DFT results

monolayer H-MoTe$_{2}$ on a polar α-In$_{2}$Se$_{3}$-type Ga$_{2}$Te$_{3}$ monolayer, 2×2 on √3×√3 cells, rotated by 30°, the polar layer strained to fit, the polar layer's dipole towards H-MoTe2, which lies on its fourfold side
functional: HSE06-D3(BJ) on r2SCAN+rVV10 geometries
remark: not checked against measurements
electrostatic potential step (vacuum above minus below): 0.881 V